[scalar-relativistic MP2] boron–sodium neutral-atom pair in isolation, head-on approach along the lowest potential curve found, at the stated c.m. energy (remark: not checked against measurements): apsis of the collision at 1000 eV = 0.2343 Å, apsis of the collision at 3000 eV = 0.1268 Å
[scalar-relativistic PBE0] oxygen–cobalt neutral-atom pair in isolation, head-on approach along the lowest potential curve found, at the stated c.m. energy (remark: not checked against measurements): apsis of the collision at 1000 eV = 0.3793 Å, apsis of the collision at 3000 eV = 0.2362 Å
[scalar-relativistic Hartree-Fock] neutral O atom interacting with a second neutral O atom in vacuum, head-on approach along the lowest potential curve found, at the stated c.m. energy (remark: not checked against measurements): apsis of the collision at 3000 eV = 0.1376 Å
[scalar-relativistic ωB97M-V] helium–krypton neutral-atom pair in isolation, head-on approach along the lowest potential curve found, at the stated c.m. energy (remark: the same calculation in r2SCAN missed its lab check on noble gases' repulsion below 80 eV): apsis of the collision at 1 eV = 1.990 Å, apsis of the collision at 3 eV = 1.676 Å, apsis of the collision at 10 eV = 1.306 Å, apsis of the collision at 30 eV = 0.946 Å, apsis of the collision at 100 eV = 0.631 Å, apsis of the collision at 300 eV = 0.4201 Å
[scalar-relativistic LDA] copper–lutetium neutral-atom pair in isolation, head-on approach along the lowest potential curve found, at the stated c.m. energy (remark: not checked against measurements): apsis of the collision at 1000 eV = 0.643 Å, apsis of the collision at 3000 eV = 0.4692 Å
[scalar-relativistic r²SCAN] oxygen–krypton neutral-atom pair in isolation, head-on approach along the lowest potential curve found, at the stated c.m. energy (remark: not checked against measurements): apsis of the collision at 1 eV = 2.006 Å, apsis of the collision at 3 eV = 1.484 Å, apsis of the collision at 10 eV = 1.261 Å, apsis of the collision at 30 eV = 1.064 Å, apsis of the collision at 100 eV = 0.844 Å, apsis of the collision at 300 eV = 0.634 Å
[scalar-relativistic Hartree-Fock] scandium–krypton neutral-atom pair in isolation, head-on approach along the lowest potential curve found, at the stated c.m. energy (remark: not checked against measurements): apsis of the collision at 1 eV = 2.627 Å, apsis of the collision at 3 eV = 2.171 Å, apsis of the collision at 10 eV = 1.785 Å, apsis of the collision at 30 eV = 1.448 Å, apsis of the collision at 100 eV = 1.090 Å, apsis of the collision at 300 eV = 0.814 Å
[scalar-relativistic r²SCAN] chlorine–cobalt neutral-atom pair in isolation, head-on approach along the lowest potential curve found, at the stated c.m. energy (remark: not checked against measurements): apsis of the collision at 300 eV = 0.687 Å, apsis of the collision at 1000 eV = 0.4785 Å, apsis of the collision at 3000 eV = 0.3215 Å
[scalar-relativistic LDA] calcium–bromine neutral-atom pair in isolation, head-on approach along the lowest potential curve found, at the stated c.m. energy (remark: not checked against measurements): apsis of the collision at 1 eV = 1.842 Å, apsis of the collision at 3 eV = 1.768 Å, apsis of the collision at 10 eV = 1.601 Å, apsis of the collision at 30 eV = 1.360 Å, apsis of the collision at 100 eV = 1.052 Å, apsis of the collision at 300 eV = 0.789 Å
[scalar-relativistic MP2] potassium–chromium neutral-atom pair in isolation, head-on approach along the lowest potential curve found, at the stated c.m. energy (remark: not checked against measurements; less sure, as one determinant describes the pair poorly): apsis of the collision at 1 eV = 2.231 Å, apsis of the collision at 3 eV = 1.901 Å
[scalar-relativistic MP2] strontium–antimony neutral-atom pair in isolation, head-on approach along the lowest potential curve found, at the stated c.m. energy (remark: not checked against measurements): apsis of the collision at 1 eV = 2.410 Å, apsis of the collision at 3 eV = 2.178 Å, apsis of the collision at 10 eV = 1.872 Å, apsis of the collision at 30 eV = 1.563 Å, apsis of the collision at 100 eV = 1.233 Å, apsis of the collision at 300 eV = 0.949 Å
[scalar-relativistic MP2] calcium–tungsten neutral-atom pair in isolation, head-on approach along the lowest potential curve found, at the stated c.m. energy (remark: not checked against measurements; lacks spin-orbit coupling, which matters here): apsis of the collision at 10 eV = 1.576 Å, apsis of the collision at 30 eV = 1.344 Å, apsis of the collision at 100 eV = 1.071 Å
[scalar-relativistic r²SCAN] an isolated pair of neutral Ar and La atoms, lowest electronic state found, head-on collision, by centre-of-mass energy (remark: not checked against measurements; r2SCAN's free La atom has a configuration that isn't the lowest in CCSD(T)): apsis of the collision at 1 eV = 2.467 Å, apsis of the collision at 3 eV = 2.177 Å, apsis of the collision at 10 eV = 1.822 Å, apsis of the collision at 30 eV = 1.495 Å, apsis of the collision at 100 eV = 1.154 Å
[scalar-relativistic MP2] lithium–chlorine neutral-atom pair in isolation, head-on approach along the lowest potential curve found, at the stated c.m. energy (remark: not checked against measurements; less sure, as one determinant describes the pair poorly): apsis of the collision at 3000 eV = 0.120 Å
[scalar-relativistic Hartree-Fock] barium–lanthanum neutral-atom pair in isolation, head-on approach along the lowest potential curve found, at the stated c.m. energy (remark: not checked against measurements): apsis of the collision at 1000 eV = 0.756 Å, apsis of the collision at 3000 eV = 0.540 Å
[scalar-relativistic PBE0] an isolated pair of neutral V and In atoms, lowest electronic state found, head-on collision, by centre-of-mass energy (remark: not checked against measurements): apsis of the collision at 1000 eV = 0.606 Å, apsis of the collision at 3000 eV = 0.4223 Å